Simulation summary

Cs₃Sb [P6₃/mmc, #194]; r²SCAN; directionally averaged hole effective mass (harmonic mean): 1.475 m_e